Task: estimate the PBEsol on HSE06 geometries result for B on Al's site next to B on Al's site in wurtzite AlN (P63mc) (charge +1, spin 1/2, about C1 symmetry, nucleus: Al with 4 N at 1.88 to 1.93 Å, 4.29 Å from the atom with the most spin).
Answer: ²⁷Al quadrupolar coupling constant 2.41 MHz and N↑ − N↓ in the atom's Voronoi cell 0.014 electrons

Q: What does r2SCAN on HSE06 geometries give for a substitutional Zn impurity at the Al site complexed with a substitutional Ca impurity at the Al site (Zn_Al–Ca_Al) in alpha-Al₂O₃ (charge -1, spin 1/2, about C1 symmetry, nucleus: Al with 6 O at 1.85 to 1.96 Å, 1.91 Å from the atom with the most spin)?
A: The ²⁷Al quadrupolar coupling constant is 3.15 MHz and the N↑ − N↓ in the atom's Voronoi cell is 0.001 electrons.